- BNT (space group Cmm2), at a pressure of 4 GPa: GGA-PBE (remark: doubtful: it includes the strain energy of another functional's geometry) ΔH relative to P4mm 0.070 meV per atom